DFT results

| crystal | symmetry | case | theory | remark | log10 of the solubility in N atoms per host atom (100 °C) | log10 of the solubility in N atoms per host atom (400 °C) | log10 of the solubility in N atoms per host atom (800 °C) |
|---|---|---|---|---|---|---|---|
| RhSi | Pnma | interstitial N, under 1 bar of N2, if no compound forms | RPBE on rescaled r²SCAN geometries | not checked against measurements | -37.0 | -22.7 | -16.0 |
| Ru | P63/mmc | N trapped at a vacancy, vacancies in equilibrium, under 1 bar each of NH3 and H2, if no compound forms | r2SCAN meta-GGA | not checked against measurements | -53.1 | -28.7 | -17.2 |
| tetragonal TiAl (titanium monoaluminide) | P4/mmm | nitrogen interstitial, p(NH<sub>3</sub>) = p(H<sub>2</sub>) = 1 bar, assuming no compound formation | r²SCAN+rVV10 on rescaled r²SCAN geometries | not checked against measurements; run without spin, though r2SCAN would give the crystal moments; beyond the dilute limit, so only a formal value | 24.7 | 14.1 | 9.4 |
| tetragonal Ru<sub>2</sub>Al<sub>3</sub> | I4/mmm | nitrogen interstitial, N<sub>2</sub> partial pressure of 1 bar, provided no compound precipitates | RPBE on rescaled r²SCAN geometries | not checked against measurements | -17.3 | -11.8 | -9.2 |
| hexagonal Ti (titanium) | P6<sub>3</sub>/mmc | N bound to a monovacancy, vacancies in thermal equilibrium, NH<sub>3</sub> and H<sub>2</sub> partial pressures of 1 bar each, neglecting compound formation | PBEsol on rescaled r²SCAN geometries | not checked against measurements; a site further from the vacancy may bind it more; beyond the dilute limit, so only a formal value | 14.5 | 8.9 | 6.5 |
| cubic Co (cobalt metal) | Fm-3m | nitrogen interstitial, FM order, NH<sub>3</sub>/H<sub>2</sub> atmosphere with 1 bar of each gas, with compound formation suppressed | r²SCAN on rescaled RPBE geometries | the same calculation in RPBE missed its lab check on heats of solution; this functional tends to overestimate metals' moments | -22.8 | -12.1 | -6.9 |
| TiSi | Pnma | interstitial N, under 1 bar of N2, if no compound forms | PBEsol on rescaled r²SCAN geometries | not checked against measurements | -7.1 | -5.9 | -5.2 |
| cubic Rh (elemental rhodium) | Fm-3m | N bound to a monovacancy, vacancies in thermal equilibrium, NH<sub>3</sub> and H<sub>2</sub> partial pressures of 1 bar each, neglecting compound formation | r2SCAN meta-GGA | not checked against measurements | -42.9 | -22.9 | -13.4 |